| formula | symmetry | theory | remark | highest zone-center phonon [cm-1] |
|---|---|---|---|---|
| Co2 W1 | Immm | GGA-PBEsol | without LO-TO splitting | 240 |
| Ga1 Mg1 Ni2 | P4/mmm | vdW-DF-cx | without LO-TO splitting | 348 |